Calculated properties

DFT-r2SCAN gives a neutral vacancy on the P sublattice (next to 4 In) in Al1 As2 In4 P3 in Cm (relative to the pure elements, supercell of 30 atoms) (remark: doubtful: it includes the strain energy of another functional's geometry) a defect formation energy of 2.62 eV. DFT-PBEsol gives a neutral vacancy on the Y sublattice in Ag1 O2 Y1 in P6₃/mmc (32 atoms/cell) a M_tot per cell of 2.997 Bohr magnetons and a largest on-site spin moment of 0.258 Bohr magnetons. DFT-PBEsol predicts that Hf substituting for Ti in TiTaAlC in P-3m1 (1 in 8) has a near-Fermi-level density of states (DOS, window half-width ≈ 0.4 eV) of 0.322 states/eV per atom. DFT-PBE predicts that the (110) Ge1 Si1 W1 surface in I4mm (film 4.6 angstroms in thickness) (remark: doubtful: it includes the strain energy of another functional's geometry) has a γ_surf of 1.84 J m⁻². DFT-PBEsol gives a neutral vacancy on the O sublattice (site 1 of 2) in Ge1 O4 Si1 in C222₁ (relative to the pure elements, supercell of 24 atoms) (remark: doubtful: it includes the strain energy of another functional's geometry) a defect formation energy of 3.89 eV. DFT (LDA) gives a neutral Al-on-P antisite in B3 AlP (54-atom cell, P-rich growth conditions) (remark: doubtful: it includes the strain energy of another functional's geometry) a defect formation energy of 5.36 eV. PBE+D3(BJ) predicts that a neutral vacancy on the Se sublattice (site 5 of 5) in Pt3 Se5 Te1 in P3m1 (36 atoms/cell) has a near-Fermi-level density of states (DOS, window half-width ≈ 0.4 eV) of 0.323 states/eV per atom. WC predicts that Mg2 O6 Si1 Ti1 in Cm has a formation enthalpy of -2.87 eV/atom. DFT-PBE gives a neutral vacancy on the Pb sublattice (next to 3 C) in C2 Ge1 Pb3 in P3m1 (24 atoms/cell) a near-Fermi-level density of states (DOS, window half-width ≈ 0.4 eV) of 0.389 states/eV per atom. DFT-PBE predicts that the (10-10) surface of TiAlC2 in R-3m (3.6 Å film) has a near-Fermi-level density of states (DOS, window half-width ≈ 0.2 eV) of 0.421 states/eV per atom. DFT-PBEsol gives As at the Se position in Se1 Te1 Zn2 in R3m (1 of 7 replaced) a lattice parameter along the a axis of 4.118 angstrom, a cell length c of 20.45 angstrom, a mean dopant-site bond length (CN = 4) of 2.389 angstrom and a relative change in volume per atom of -0.509 %. DFT (LDA) predicts that the (110) B2 Co1 Fe3 surface in Fmm2 (film 5.3 angstroms in thickness) has a WF of 4.81 eV. DFT-PBEsol predicts that the (101̄0) N3 Ti2 Zr1 surface in P3̄m1 (film 5.3 angstroms in thickness) has a mean distance to the closest neighbouring atom of 1.943 angstrom, a height difference between the highest and lowest nuclei in the film of 4.147 angstrom and a minimum atomic pair distance r_min of 1.904 angstrom. DFT-HSE06 gives the (112̄0) Al1 As1 Ga1 Sb1 surface in P3m1 (film 8.3 angstroms in thickness) an electron affinity χ of 3.76 eV. DFT-PBE gives a neutral In-on-Pt antisite (12-fold site) in In1 Pb1 Pt5 in P4/mmm (28 atoms/cell) a mean outward displacement of first-shell atoms from the defect site of 0.015 angstrom and a largest host-atom relaxation distance of 0.119 angstrom. DFT-r2SCAN gives the (010) surface of TiSi in Cmmm (6.2 Å film) a γ_surf of 1.14 J m⁻².